| compound | symmetry | system | functional | result |
|---|---|---|---|---|
| NbMoAl$_2$ | P4mm, tetragonal | - | r²SCAN+SOC | density of states within about 0.4 eV of the Fermi energy 0.650 states/eV per atom; ΔH$_{mix}$ relative to MoAl (P4/nmm) and NbAl (P4/nmm) -1.419 meV/atom |
| In$_2$Ga$_2$NSb$_3$ | C2, monoclinic | nitrogen-site sulfur ($\mathrm{S_{N}}$), 1 of 4 replaced | DFT (PBEsol) | density of states within about 0.4 eV of the Fermi energy 0.128 states/eV per atom |
| Co$_3$Ni$_3$Cu$_4$ | P3m1, trigonal | cobalt-site iridium ($\mathrm{Ir_{Co}}$) (next to 9 Co and 3 Cu), Ir doping level: 16.7% | DFT (r2SCAN) | density of states within about 0.4 eV of the Fermi energy 0.740 states/eV per atom; net spin magnetisation per cell 13.12 μ_B; maximum site-projected spin moment 2.003 μ_B |
| GeSi$_7$ | R$\bar{3}$m, rhombohedral | (0001) biaxial strain ε = +0.8% (a {111} plane of the underlying cubic structure) | PBEsol+D3(BJ) | density of states within about 0.4 eV of the Fermi energy 0.462 states/eV per atom |